Relaxed structures from a DFT study of these cases:
- Ag in place of one Si atom 0.4 Å below the Sc-terminated ScSi(010) surface; axes c < a < b
- Ag in place of one Si atom 2.1 Å below the Sc-terminated ScSi(010) surface; axes c < a < b
- Ag in place of one Si atom 5.4 Å below the Sc-terminated ScSi(010) surface; axes c < a < b

They can include metastable forms, forms that only their symmetry keeps from distorting, and reference structures, such as a clean host or a free molecule. Many lattices were held, and may come from another functional. Learned potentials proposed many of the starting structures, and made any amorphous part.

A slab (1 Ag, 24 Sc and 23 Si atoms), relaxed in rev-vdW-DF2 with the first 16 atoms held:
48
Lattice="7.9506 0 0 -3.9753 7.3165 0 0 0 26.1" pbc="T T F"
Sc 1.988 2.744 5.5
Sc 5.963 2.744 5.5
Sc -1.988 6.402 5.5
Sc 1.988 6.402 5.5
Si 0 0.915 6.062
Si 3.975 0.915 6.062
Si 0 4.573 6.062
Si 3.975 4.573 6.062
Si 0 2.744 7.682
Si 3.975 2.744 7.682
Si 0 6.402 7.682
Si 3.975 6.402 7.682
Sc 1.988 0.915 8.244
Sc 5.963 0.915 8.244
Sc -1.988 4.573 8.244
Sc 1.988 4.573 8.244
Sc -0.001 2.744 10.432
Sc 3.974 2.742 10.432
Sc -0.001 6.401 10.431
Sc 3.974 6.401 10.429
Si 1.985 0.913 10.996
Si 5.963 0.913 10.997
Si -1.991 4.572 10.996
Si 1.987 4.572 10.996
Si 1.986 2.743 12.605
Si 5.961 2.743 12.606
Si -1.995 6.401 12.61
Si 1.992 6.401 12.61
Sc -0.001 0.918 13.191
Sc 3.974 0.903 13.176
Sc -0.002 4.582 13.176
Sc 3.974 4.568 13.191
Sc 1.986 2.744 15.358
Sc 5.961 2.744 15.358
Sc -1.993 6.402 15.371
Sc 1.989 6.402 15.371
Si 3.973 0.91 15.932
Si -0.002 4.578 15.932
Si -0.002 0.912 15.963
Si 3.974 4.578 15.964
Si -0.002 2.745 17.558
Si 3.974 2.744 17.557
Si -0.002 6.402 17.566
Ag 3.974 6.403 17.804
Sc 2.025 0.946 18.044
Sc 5.922 0.946 18.044
Sc -1.951 4.543 18.044
Sc 1.947 4.543 18.044

A slab (1 Ag, 24 Sc and 23 Si atoms), relaxed in rev-vdW-DF2 with the first 16 atoms held:
48
Lattice="7.9506 0 0 -3.9753 7.3165 0 0 0 26.1" pbc="T T F"
Sc 1.988 2.744 5.5
Sc 5.963 2.744 5.5
Sc -1.988 6.402 5.5
Sc 1.988 6.402 5.5
Si 0 0.915 6.062
Si 3.975 0.915 6.062
Si 0 4.573 6.062
Si 3.975 4.573 6.062
Si 0 2.744 7.682
Si 3.975 2.744 7.682
Si 0 6.402 7.682
Si 3.975 6.402 7.682
Sc 1.988 0.915 8.244
Sc 5.963 0.915 8.244
Sc -1.988 4.573 8.244
Sc 1.988 4.573 8.244
Sc -0.002 2.741 10.431
Sc 3.973 2.743 10.43
Sc -0.002 6.403 10.431
Sc 3.973 6.401 10.43
Si 1.985 0.914 10.994
Si 5.961 0.914 10.994
Si -1.987 4.572 10.999
Si 1.982 4.572 10.999
Si 1.984 2.742 12.606
Si 5.962 2.742 12.606
Si -1.989 6.402 12.607
Si 1.984 6.401 12.607
Sc -0.003 0.919 13.197
Sc 3.973 0.908 13.197
Sc -0.003 4.572 13.185
Sc 3.973 4.572 13.176
Sc 1.949 2.698 15.371
Sc 5.995 2.698 15.371
Sc -1.956 6.446 15.371
Sc 1.949 6.446 15.371
Si -0.003 0.878 15.964
Si 3.971 0.949 15.965
Si -0.003 4.572 15.964
Ag 3.972 4.571 15.972
Si -0.003 2.742 17.593
Si -0.004 6.402 17.594
Si 3.972 2.698 17.721
Si 3.971 6.445 17.72
Sc -1.974 4.572 18.043
Sc 1.967 4.572 18.043
Sc 1.984 0.913 18.058
Sc 5.959 0.913 18.057

A slab (1 Ag, 24 Sc and 23 Si atoms), relaxed in rev-vdW-DF2 with the first 16 atoms held:
48
Lattice="7.9506 0 0 -3.9753 7.3165 0 0 0 26.1" pbc="T T F"
Sc 1.988 2.744 5.5
Sc 5.963 2.744 5.5
Sc -1.988 6.402 5.5
Sc 1.988 6.402 5.5
Si 0 0.915 6.062
Si 3.975 0.915 6.062
Si 0 4.573 6.062
Si 3.975 4.573 6.062
Si 0 2.744 7.682
Si 3.975 2.744 7.682
Si 0 6.402 7.682
Si 3.975 6.402 7.682
Sc 1.988 0.915 8.244
Sc 5.963 0.915 8.244
Sc -1.988 4.573 8.244
Sc 1.988 4.573 8.244
Sc -0.012 2.743 10.428
Sc 3.984 2.743 10.428
Sc -0.002 6.402 10.435
Sc 3.974 6.402 10.435
Si 1.986 0.893 10.988
Si 5.961 0.92 11.021
Si -1.989 4.567 11.02
Si 1.986 4.594 10.987
Si 5.961 2.744 12.619
Si -1.989 6.415 12.609
Si 1.986 6.387 12.609
Ag 1.987 2.744 12.683
Sc -0.034 0.868 13.225
Sc 4.005 0.868 13.225
Sc -0.034 4.618 13.225
Sc 4.005 4.618 13.225
Sc 5.96 2.743 15.409
Sc -1.99 6.399 15.406
Sc 1.985 6.403 15.406
Sc 1.985 2.743 15.468
Si -0.01 0.911 15.986
Si 3.98 0.911 15.986
Si -0.01 4.575 15.986
Si 3.98 4.575 15.986
Si -0.012 2.742 17.665
Si 3.982 2.743 17.665
Si -0.002 6.401 17.664
Si 3.973 6.401 17.664
Sc 1.985 0.916 18.047
Sc 1.985 4.569 18.047
Sc 5.96 0.909 18.055
Sc -1.99 4.576 18.055
